copper platinum oxide (Cu4PtO5) (space group P2/m) by r2SCAN+U → closest Cu–O contact distance 1.93 angstrom, closest Pt–O contact distance 2.01 angstrom
silver manganese neptunium sulfide (Ag2Mn2NpS6) (space group C2/m) by r2SCAN → closest Mn–S contact distance 2.40 angstrom, closest Ag–S contact distance 2.51 angstrom, closest Np–S contact distance 2.66 angstrom
calcium selenogallate (space group Fddd) by r2SCAN → closest Ga–Se contact distance 2.38 angstrom, closest Ca–Se contact distance 3.13 angstrom
rubidium zinc scandium telluride (RbZnScTe3) (space group Cmcm) by r2SCAN+rVV10 → closest Zn–Te contact distance 2.62 angstrom, closest Sc–Te contact distance 2.95 angstrom, closest Rb–Te contact distance 3.65 angstrom
barium palladium antimonide (Ba3PdSb2) (space group Pnma) by r2SCAN+rVV10 → closest Pd–Sb contact distance 2.87 angstrom, closest Ba–Pd contact distance 3.27 angstrom
Ta-Ru compound TaRu7 (space group P-6m2) by r2SCAN → Ru–Ru nearest-neighbor distance 2.65 angstrom, closest Ta–Ru contact distance 2.71 angstrom
Sc-Zr-Pd compound Sc2ZrPd (space group P4/mmm) by r2SCAN → closest Sc–Pd contact distance 2.84 angstrom, closest Sc–Zr contact distance 3.20 angstrom
Sr-Mg-Rh-Ga compound SrMg2RhGa (space group P4/mmm) by r2SCAN → closest Rh–Ga contact distance 2.41 angstrom, closest Mg–Rh contact distance 2.49 angstrom, closest Sr–Mg contact distance 3.47 angstrom
C10H10Cu3N4O12 (space group P21/c) by r2SCAN+rVV10 → closest Cu–N contact distance 1.95 angstrom
Ta-Mn-Co compound TaMn2Co3 (space group Cmmm) by r2SCAN → closest Ta–Co contact distance 2.51 angstrom, closest Mn–Co contact distance 2.52 angstrom
Co-Ni-Ga compound CoNi9Ga2 (space group P4/mmm) by r2SCAN → closest Co–Ni contact distance 2.46 angstrom, Ni–Ni nearest-neighbor distance 2.46 angstrom, closest Ni–Ga contact distance 2.49 angstrom
vanadium monoarsenide (space group I41md) by r2SCAN → closest V–As contact distance 2.50 angstrom
Sr-Rh-Ir-Ga compound Sr2RhIrGa4 (space group Amm2) by r2SCAN → closest Rh–Ga contact distance 2.55 angstrom, closest Ir–Ga contact distance 2.56 angstrom, closest Sr–Rh contact distance 3.03 angstrom, closest Sr–Ir contact distance 3.05 angstrom
Sc-Mg-Rh-Pt compound ScMgRhPt (space group F-43m) by r2SCAN → closest Mg–Rh contact distance 2.75 angstrom, closest Sc–Pt contact distance 2.75 angstrom, closest Sc–Rh contact distance 2.75 angstrom
C15H13NO4 (space group P-1) by r2SCAN+rVV10 → closest H–O contact distance 0.97 angstrom, closest H–N contact distance 1.02 angstrom, closest C–H contact distance 1.08 angstrom, closest C–O contact distance 1.25 angstrom, closest C–N contact distance 1.36 angstrom, C–C nearest-neighbor distance 1.37 angstrom
Sb2Se (space group P2/m) by r2SCAN+rVV10 → closest Sb–Se contact distance 2.87 angstrom, Sb–Sb nearest-neighbor distance 3.00 angstrom